Crystal & Space group & Case & Theory & Static dielectric constant ε_0 & observed \\
\hline
SnLi2N2 & P-3m1 & - & GGA-PBEsol & 17.0 & - \\
hexagonal LiO & P63/mmc & -0.75% biaxial strain in the (0001) plane & GGA-PBEsol & 8.7 & - \\
cubic HfO2 & Fm-3m & at 4 GPa & GGA-PBE & 34.7 & HfO2 (Fm-3m) at ambient pressure: static permittivity = 22 (single crystal, 298 K, stabilized with 15% yttria) \\
rhombohedral scandium(III) fluoride & R-3c & - & GGA-PBEsol & 8.1 & - \\